r2SCAN+rVV10 gives HfTa3Ga4Sb4 in I4mm a DOS near E_F (about ±0.4 eV) of 0.476 states/eV per atom.